First-principles data

At the rev-vdW-DF2 level, PbFCl-type BaFCl(100) (t_film = 11.1 Å) shows an ionization potential (IP) of 6.3 eV.

According to PET-OMat-S (machine-learned potential), fcc LaH3 has a formation energy of -0.6 eV/atom.

At the PBE+D3 level, N_{C} (site 2 of 3) in 6H-SiC (16.7% N substitution) shows a calculated energy of the lowest unoccupied state relative to the highest occupied state of 0.000 eV.

According to HSE03, a neutral S vacancy (site 3 of 4) in TiZrS4 in P3m1 (24-atom cell) (remark: doubtful) has a total spin magnetic moment of the cell of 1.989 μ_B.

At the PBEsol level, SrAuSi3(100) in I4mm (t_film = 8.8 Å) (remark: doubtful) shows a mean density of states in a window of roughly ±0.2 eV centred on E_F of 0.286 states/eV per atom.

At the PBE level, Zr4Al2CS in P-3m1 shows a mean density of states in a window of roughly ±0.4 eV centred on E_F of 0.477 states/eV per atom.

According to LDA, P_{S} (site 1 of 3) in Ta2PdS6 in C2/m (site fraction 1/18) (remark: doubtful: it includes the strain energy of another functional's geometry) has a ΔE_sub of 2.0 eV.

At the PBEsol level, Se_{Sb} in KHgSb in P6_3/mmc (12.5% Se substitution) (remark: doubtful) shows a c-axis length of 9.882 Å.